Simulation summary

Task: estimate the DFT-r2SCAN result for Ga4Hf3 in Cmcm, No. 63.
Answer: (ρλ)_max (worst transport axis) 19.6 ×10⁻¹⁶ Ω m²

Task: estimate the DFT-r2SCAN result for NbTa4 in I4/m, No. 87.
Answer: (ρλ)_max (worst transport axis) 5.37 ×10⁻¹⁶ Ω m²

Task: estimate the DFT-r2SCAN result for Mo5Ta6Si in Immm, No. 71.
Answer: (ρλ)_max (worst transport axis) 17.6 ×10⁻¹⁶ Ω m²

Task: estimate the DFT-r2SCAN result for Ir9FeMn2 in P4/mmm, No. 123.
Answer: (ρλ)_max (worst transport axis) 17.1 ×10⁻¹⁶ Ω m²

Task: estimate the DFT-r2SCAN result for ErPtIn in P-62m.
Answer: (ρλ)_max (worst transport axis) 23.6 ×10⁻¹⁶ Ω m²

Q: What does DFT-r2SCAN give for Ga2RuMgSr in P4/mmm, No. 123?
A: The (ρλ)_max (worst transport axis) is 35.6 ×10⁻¹⁶ Ω m².

Task: estimate the DFT-r2SCAN result for Sn2GaAu6 in C2/m, No. 12.
Answer: (ρλ)_max (worst transport axis) 20.9 ×10⁻¹⁶ Ω m²

Q: What does DFT-r2SCAN give for BiPt2Pd4 in C2/m, No. 12?
A: The (ρλ)_max (worst transport axis) is 13.1 ×10⁻¹⁶ Ω m².

Q: What does DFT-r2SCAN give for Sn2AuLi2 in I41/amd, No. 141?
A: The (ρλ)_max (worst transport axis) is 25.0 ×10⁻¹⁶ Ω m².

Task: estimate the DFT-r2SCAN result for Pb3Pt3GdCe2 in Amm2, No. 38.
Answer: (ρλ)_max (worst transport axis) 62.8 ×10⁻¹⁶ Ω m² and transport spin polarisation -1 %

Task: estimate the DFT-r2SCAN result for Cu4PtSi in C2/m, No. 12.
Answer: (ρλ)_max (worst transport axis) 12.4 ×10⁻¹⁶ Ω m²

Task: estimate the DFT-r2SCAN result for GaLa3 in P21/m, No. 11.
Answer: (ρλ)_max (worst transport axis) 28.9 ×10⁻¹⁶ Ω m²

Q: What does DFT-r2SCAN give for InNb2Ti4 in C2/m, No. 12?
A: The (ρλ)_max (worst transport axis) is 30.4 ×10⁻¹⁶ Ω m² and the transport spin polarisation is -1 %.

Task: estimate the DFT-r2SCAN result for Sr3HgIn in Cmcm.
Answer: (ρλ)_max (worst transport axis) 33.1 ×10⁻¹⁶ Ω m²

Task: estimate the DFT-r2SCAN result for HoPt in Pnma.
Answer: (ρλ)_max (worst transport axis) 23.3 ×10⁻¹⁶ Ω m²

Q: What does DFT-r2SCAN give for MnVCaP2 in I-4m2, No. 119?
A: The (ρλ)_max (worst transport axis) is 41.5 ×10⁻¹⁶ Ω m² and the transport spin polarisation is -88 %.